MEAM (force field) run on MnNi3 in R-3m, (0001) surface, 16.2 Å film finished: surface energy = 1.54 J/m^2
r²SCAN run on ordered Cd0.4Zn0.6Se0.4Te0.6(010) slab in #8, slab thickness = 6.4 Å finished: surface energy = 0.35 J/m^2
HISS run on Pb4SnSSe4(010) slab in #12, slab thickness = 4.3 Å (remark: doubtful: it includes the strain energy of another functional's geometry) finished: surface energy = 0.17 J/m^2
HSE06 run on TaV2Fe3(110) slab in #123, slab thickness = 9.9 Å (remark: doubtful: it includes the strain energy of another functional's geometry) finished: surface energy = 3.13 J/m^2
r²SCAN run on CsKZn2As2 in P-3m1, (11-20) surface, 10.5 Å film finished: surface energy = 0.42 J/m^2
HSEsol run on Pt2Cu5Ge(100) slab in #55, slab thickness = 10.5 Å (remark: doubtful: it includes the strain energy of another functional's geometry) finished: surface energy = 1.77 J/m^2
PET-OMat-S (machine-learned potential) run on Ta3NbP4 in Imm2, (100) surface, 4.9 Å film finished: surface energy = 2.14 J/m^2
MACE-MPA-0 (machine-learned potential) run on SrCuNiF6(100) slab in #5, slab thickness = 10.8 Å finished: surface energy = 0.49 J/m^2
BLYP run on Sr3V2O8(100) slab in #5, slab thickness = 8.7 Å (remark: doubtful: it includes the strain energy of another functional's geometry) finished: surface energy = 0.62 J/m^2
r²SCAN run on La3Pd3Ge(010) slab in #44, slab thickness = 6.5 Å finished: surface energy = 1.10 J/m^2
vdW-DF run on MoPt3Cu2(110) slab in #123, slab thickness = 11.7 Å (remark: doubtful: it includes the strain energy of another functional's geometry) finished: surface energy = 1.92 J/m^2
HSE06 run on Rb2LiRhBr6(10-10) slab in #164, slab thickness = 6.3 Å finished: surface energy = 0.09 J/m^2